{"compound": "Hg₂S₆SnZn₃", "space_group": "P1", "method": "hybrid DFT (HSE06)", "maximum distance from Sn to its first-shell neighbors [Å]": 2.944}
{"compound": "AgNi₂Sn", "space_group": "Ama2", "system": "at 4 GPa", "method": "DFT (r2SCAN)", "maximum distance from Sn to its first-shell neighbors [Å]": 2.842, "dilatation ΔV/V [%]": -2.573}
{"compound": "Pb₂S₃Sn", "space_group": "Amm2", "method": "r²SCAN+rVV10", "maximum distance from Sn to its first-shell neighbors [Å]": 2.532}
{"compound": "SnSi4Ge5", "space_group": "Imm2", "method": "DFT (r2SCAN)", "maximum distance from Sn to its first-shell neighbors [Å]": 2.552}
{"compound": "Cd₂Pb₂Se₅Sn", "space_group": "P-1", "system": "at 4 GPa", "method": "DFT (r2SCAN)", "maximum distance from Sn to its first-shell neighbors [Å]": 3.008, "dilatation ΔV/V [%]": -5.959}
{"compound": "ordered CuSn₀.₅Ge₀.₅O₃", "space_group": "Pmm2", "system": "(001) plane strained biaxially by -1.5%", "method": "r²SCAN+D3(BJ)", "maximum distance from Sn to its first-shell neighbors [Å]": 1.983, "out-of-plane strain normal to (001) [%]": 1.137}
{"compound": "ordered Sn₂.₅Si₁.₅Pb", "space_group": "Imm2", "method": "DFT (r2SCAN)", "maximum distance from Sn to its first-shell neighbors [Å]": 2.875}
{"compound": "SnMoSe4", "space_group": "Cm", "system": "at 4 GPa", "method": "r²SCAN+rVV10", "maximum distance from Sn to its first-shell neighbors [Å]": 2.772, "dilatation ΔV/V [%]": -7.784}
{"compound": "Ni₃Sn₄", "space_group": "C2/m", "system": "-1.2% axial strain in the [100] direction", "method": "DFT (r2SCAN)", "maximum distance from Sn to its first-shell neighbors [Å]": 2.930, "mean transverse strain ε_trans [%]": 0.303}
{"compound": "SnGeSe2", "space_group": "C2/m", "system": "+1% uniaxial strain along [0001]", "method": "DFT (r2SCAN)", "maximum distance from Sn to its first-shell neighbors [Å]": 2.985, "mean transverse strain ε_trans [%]": -0.308}
{"compound": "RhSn₂", "space_group": "Pnma", "method": "DFT (r2SCAN)", "maximum distance from Sn to its first-shell neighbors [Å]": 3.576}
{"compound": "HfSn₂Te₆", "space_group": "C2/m", "system": "-1% axial strain in the [001] direction", "method": "r²SCAN+D3(BJ)", "maximum distance from Sn to its first-shell neighbors [Å]": 3.022}
{"compound": "PdSn", "space_group": "Pnma", "system": "+0.8% uniaxial strain along [010]", "method": "DFT (r2SCAN)", "maximum distance from Sn to its first-shell neighbors [Å]": 2.818, "mean transverse strain ε_trans [%]": -0.358}
{"compound": "SnS2", "space_group": "P21/c", "system": "-3% biaxial strain in the (100) plane", "method": "HSE06+D3", "maximum distance from Sn to its first-shell neighbors [Å]": 2.413, "out-of-plane strain normal to (100) [%]": 1.745}
{"compound": "CoNi₃Sn₂Y₄", "space_group": "Cm", "system": "(010) plane strained biaxially by -0.5%", "method": "DFT (r2SCAN)", "maximum distance from Sn to its first-shell neighbors [Å]": 2.762, "out-of-plane strain normal to (010) [%]": 0.580}
{"compound": "AuCuPd₄Sn₂", "space_group": "Pmmm", "method": "DFT (r2SCAN)", "maximum distance from Sn to its first-shell neighbors [Å]": 2.946}
{"compound": "Pb₇Se₄SnTe₄", "space_group": "Pm", "system": "(010) plane strained biaxially by -2.4%", "method": "r²SCAN+rVV10", "maximum distance from Sn to its first-shell neighbors [Å]": 3.209, "out-of-plane strain normal to (010) [%]": 1.738}
{"compound": "ordered Cu₂Zn₀.₅Hg₀.₅SnSe₃Te", "space_group": "Cm", "system": "-3% axial strain in the [010] direction", "method": "DFT (r2SCAN)", "maximum distance from Sn to its first-shell neighbors [Å]": 2.793, "mean transverse strain ε_trans [%]": 0.933}
{"compound": "CdO₂Sn", "space_group": "Pmn2₁", "system": "+1.5% axial strain in the [010] direction", "method": "r²SCAN+rVV10", "maximum distance from Sn to its first-shell neighbors [Å]": 2.167, "mean transverse strain ε_trans [%]": -0.202}
{"compound": "O₃PbSn", "space_group": "C2/m", "system": "(001) plane strained biaxially by +1.5%", "method": "r²SCAN+rVV10", "maximum distance from Sn to its first-shell neighbors [Å]": 2.184, "out-of-plane strain normal to (001) [%]": -1.021}
{"compound": "Se₄Sn₂Te₂Ti", "space_group": "C2/m", "system": "(001) plane strained biaxially by -3%", "method": "r²SCAN+rVV10", "maximum distance from Sn to its first-shell neighbors [Å]": 2.881, "out-of-plane strain normal to (001) [%]": 5.205}
{"compound": "ordered Sn₀.₅Ge₀.₅", "space_group": "Amm2", "method": "DFT (r2SCAN)", "maximum distance from Sn to its first-shell neighbors [Å]": 3.508}
{"compound": "ordered Sn₀.₇₅Si₀.₂₅", "space_group": "Imm2", "system": "at 0.5 GPa", "method": "DFT (r2SCAN)", "maximum distance from Sn to its first-shell neighbors [Å]": 2.846, "dilatation ΔV/V [%]": -0.958}
{"compound": "Pb3ZrTiSnO9", "space_group": "Cm", "system": "-1% biaxial strain in the (010) plane", "method": "DFT (r2SCAN)", "maximum distance from Sn to its first-shell neighbors [Å]": 2.100, "out-of-plane strain normal to (010) [%]": 0.671}
{"compound": "SnGe5Se12", "space_group": "C2", "system": "+1% uniaxial strain along [100]", "method": "DFT (r2SCAN)", "maximum distance from Sn to its first-shell neighbors [Å]": 2.562}
{"compound": "NbSn2PtTe7Se", "space_group": "Pm", "system": "-0.75% uniaxial strain along [001]", "method": "DFT (PBEsol)", "maximum distance from Sn to its first-shell neighbors [Å]": 3.068, "mean transverse strain ε_trans [%]": 0.310}
{"compound": "Sn6Ge7Pb3", "space_group": "Pm", "system": "at 2 GPa", "method": "DFT (r2SCAN)", "maximum distance from Sn to its first-shell neighbors [Å]": 2.825, "dilatation ΔV/V [%]": -3.855}